Calculated properties

layered hexagonal (held flat) Al0.75Sc0.25N with Mg on 8.33% of the cation sites and Hf on 8.33% of the cation sites, stress-free, one quasi-random Al28Sc12Hf4Mg4N48 cell
functional: r2SCAN
remark: not checked against measurements
energy difference from the wurtzite phase, E − E$_{wurtzite}$: 57.5 meV per formula unit